Computed values

## a free-standing (001) film of 6 cation layers cut from polar orthorhombic (Pca21) ZrO2, polar axis c, with 1 × (O replaced by 2 Cl) on each face per 27 Å² cell, faces named by its polarization as cut
r²SCAN+rVV10 results
remark: not checked against measurements; the film left that phase as it relaxed, and what it became depends on the search
average cation Bader charge in cation layer 1 (counted from the positive polar surface): 2.57 e
average cation Bader charge in cation layer 2 (counted from the positive polar surface): 2.68 e
average cation Bader charge in cation layer 3 (counted from the positive polar surface): 2.68 e
average cation Bader charge in cation layer 4 (counted from the positive polar surface): 2.68 e
average cation Bader charge in cation layer 5 (counted from the positive polar surface): 2.68 e
average cation Bader charge in cation layer 6 (counted from the positive polar surface): 2.57 e

## a free-standing (100) film of 8 cation layers cut from anatase (I41/amd) TiO2, bare
r²SCAN+rVV10 results
remark: not checked against measurements
mean Bader charge of the cations in cation layer 1, counted inward from the surface and averaged over the two faces: 2.28 e
mean Bader charge of the cations in cation layer 2, counted inward from the surface and averaged over the two faces: 2.33 e
mean Bader charge of the cations in cation layer 3, counted inward from the surface and averaged over the two faces: 2.36 e
mean Bader charge of the cations in cation layer 4, counted inward from the surface and averaged over the two faces: 2.36 e

## unsupported (100) nanosheet comprising 8 cationic layers of t-Hf<sub>0.5</sub>Zr<sub>0.5</sub>O<sub>2</sub> (P42/nmc), clean (1×2) surface unit cell, Hf planes alternating with Zr planes, indexed to a 3.6 × 3.6 × 5.2 Å bulk cell
r²SCAN+rVV10 results
remark: not checked against measurements; the film left that phase as it relaxed, and what it became depends on the search
mean Bader charge of the cations in cation layer 1, counted inward from the surface and averaged over the two faces: 2.61 e
mean Bader charge of the cations in cation layer 2, counted inward from the surface and averaged over the two faces: 2.64 e
mean Bader charge of the cations in cation layer 3, counted inward from the surface and averaged over the two faces: 2.65 e
mean Bader charge of the cations in cation layer 4, counted inward from the surface and averaged over the two faces: 2.66 e

## vacuum-separated HfO<sub>2</sub> (111) slab containing 3 cation layers and constructed from the monoclinic structure (space group P21/c), after in-plane lattice relaxation, areas referred to the as-cut slab, bare surfaces
r²SCAN+rVV10 results
remark: not checked against measurements
mean Bader charge of the cations in cation layer 1, counted inward from the surface and averaged over the two faces: 2.62 e
mean Bader charge of the cations in cation layer 2, counted inward from the surface and averaged over the two faces: 2.65 e

## a free-standing (100) film of 4 cation layers cut from α-PbO2-type (Pbcn) SnO2, indexed on a 4.7 × 5.7 × 5.2 Å cell, bare
r²SCAN+rVV10 results
remark: not checked against measurements
mean Bader charge of the cations in cation layer 1, counted inward from the surface and averaged over the two faces: 2.44 e
mean Bader charge of the cations in cation layer 2, counted inward from the surface and averaged over the two faces: 2.59 e